Computed values

formula  symmetry  case  theory  result
Mo  Im3̄m  ledge along [011̄] characteristic of vicinal planes tilted towards (111) from the (211) face, unreconstructed, one layer high, from the vicinal (433) surface with terraces 6.3 Å wide, for the Mo atom with 7 neighbours within 3.25 Å  PBEsol  displacement Δz from the ideal bulk site along the outward normal of the vicinal surface -0.27 Å; mean bond strain with respect to the bulk crystal -4.6 %; occupied d-band center relative to the Fermi level -2.08 eV
Ru  P6₃/mmc  ledge along [12̄10] characteristic of vicinal planes tilted towards (101̄0) from the (101̄1) face, unreconstructed, terrace ending in a close pair of planes, one layer high, from the vicinal (20-21) surface with terraces 8.5 Å wide, lowest-energy edge termination in PBEsol, whose least coordinated atom is Ru with 8 neighbours, mean over the Ru atoms with 8 neighbours within 3.15 Å  PBEsol  displacement Δz from the ideal bulk site along the outward normal of the vicinal surface -0.11 Å; mean bond strain with respect to the bulk crystal -1.6 %; occupied d-band center relative to the Fermi level -2.65 eV
RuAl  Pm-3m  step along [1-10] on the (110) surface, unreconstructed, one layer high, from the vicinal (4 4 -1) surface with terraces 11.9 Å wide, second lowest-energy edge termination in PBEsol at midway chemical potentials, whose least coordinated atom is Ru with 7 neighbours, with 0.5 fewer Al atoms per period than the crystal and its terraces would have, for the Al atom with 9 neighbours within 3.09 Å  PBEsol  displacement Δz from the ideal bulk site along the outward normal of the vicinal surface 0.02 Å; mean bond strain with respect to the bulk crystal -0.4 %
NiAl  Pm3̄m  step running parallel to [011] on Al-terminated (100) terraces, unreconstructed, one layer high, from the vicinal (2 -1 1) surface with terraces 4.0 Å wide, second lowest-energy edge termination in PBEsol at midway chemical potentials, whose least coordinated atom is Ni with 8 neighbours, with 1 fewer Al atom per period than the crystal and its terraces would have, for the Ni atom with 12 neighbours within 2.98 Å  PBEsol  displacement Δz from the ideal bulk site along the outward normal of the vicinal surface 0.01 Å; mean bond strain with respect to the bulk crystal -0.5 %; occupied d-band center relative to the Fermi level -2.18 eV
TiC  Fm-3m  (100) surface, 17.3 Å slab, relaxed in the 1×1 cell, cut between atomic planes 2.16 Å apart, with Ti and C outermost on both sides, for the C atom 2.18 Å below the outermost atom  r²SCAN  outward relaxation relative to the bulk-terminated position 0.01 Å; lateral atomic relaxation from the bulk-truncated position 0.00 Å; Bader charge -1.80 e; shortest C-Ti interatomic distance 2.075 Å
WC(0001)  P6̄m2  WC-type structure, 17.0 Å slab, relaxed in the 1×1 cell, cut between atomic planes 1.42 Å apart, with C outermost on one side and W on the other, on the side cut with W outermost, for the C atom 1.35 Å below the outermost atom  r²SCAN  outward relaxation relative to the bulk-terminated position 0.03 Å; lateral atomic relaxation from the bulk-truncated position 0.00 Å; Bader charge -1.40 e; shortest C-W interatomic distance 2.159 Å
Co  P6₃/mmc  open ledge with line direction [11̄00] on the (0001)-oriented surface, unreconstructed, one layer high, from the vicinal (11-28) surface with terraces 4.9 Å wide, mean of two alternating steps, mean over the Co atoms with 9 neighbours within 2.92 Å  PBEsol  displacement Δz from the ideal bulk site along the outward normal of the vicinal surface -0.04 Å; mean bond strain with respect to the bulk crystal -1.2 %; occupied d-band center relative to the Fermi level -2.08 eV; local magnetic moment 1.70 μ_B
CoSi₂  -  open ledge with line direction [112̄] on the (111)-oriented surface, fluorite structure, unreconstructed, terrace ending in a whole Si-Co-Si layer, one layer high, from the vicinal (132) surface with terraces 7.5 Å wide, lowest-energy edge termination in PBEsol at midway chemical potentials, whose least coordinated atom is Si with 5 neighbours, with 1 more Si atom per period than the crystal and its terraces would have, for the Co atom with 6 neighbours within 2.76 Å  PBEsol  displacement Δz from the ideal bulk site along the outward normal of the vicinal surface -0.06 Å; mean bond strain with respect to the bulk crystal -1.7 %; occupied d-band center relative to the Fermi level -2.10 eV